Computed values

[vdW-DF-cx] Ge1 S2 [P63mc, no. 186]: calculated minimum vertical gap of the isolated monolayer minus its band gap = 0.47 eV, isolated-layer ionization energy IE (work function if metallic) = 6.44 eV, vacuum level offset ΔE_vac between the two sides of an isolated layer = 0.00 eV, calculated E_g(monolayer) − E_g(bulk) = 0.29 eV, net magnetic moment per unit area of a freestanding monolayer = 0 μB per nm²
[r2SCAN+rVV10] InAsSe [C2/m]: calculated minimum vertical gap of the isolated monolayer minus its band gap = 0.08 eV, isolated-layer ionization energy IE (work function if metallic) = 5.329 eV, vacuum level offset ΔE_vac between the two sides of an isolated layer = 0.00 eV, calculated E_g(monolayer) − E_g(bulk) = 0.13 eV, net magnetic moment per unit area of a freestanding monolayer = 0 μB per nm²
[r2SCAN+rVV10] B2 Ca1 H10 N2 [C2, no. 5]: calculated minimum vertical gap of the isolated monolayer minus its band gap = 0.56 eV, isolated-layer ionization energy IE (work function if metallic) = 5.54 eV, vacuum level offset ΔE_vac between the two sides of an isolated layer = 0.00 eV, calculated E_g(monolayer) − E_g(bulk) = 0.30 eV, net magnetic moment per unit area of a freestanding monolayer = 0 μB per nm²
[r2SCAN+rVV10] In1 Sb1 Te3 [R3m, no. 160]: calculated minimum vertical gap of the isolated monolayer minus its band gap = 0.70 eV, isolated-layer ionization energy IE (work function if metallic) = 5.21 eV, vacuum level offset ΔE_vac between the two sides of an isolated layer = 0.48 eV, calculated E_g(monolayer) − E_g(bulk) = 0.34 eV, net magnetic moment per unit area of a freestanding monolayer = 0 μB per nm²